Simulation summary

Formula  Space group  Theory  Result
Y6MgRh2  Immm  r²SCAN  nearest neighbours (Rh–Rh) 2.69 Å; nearest neighbours (Y–Rh) 2.72 Å; nearest neighbours (Y–Mg) 3.13 Å
Ga1 Mn4 Ti3  P4/mmm  r²SCAN  nearest neighbours (Mn–Ga) 2.64 Å; nearest neighbours (Ti–Mn) 2.66 Å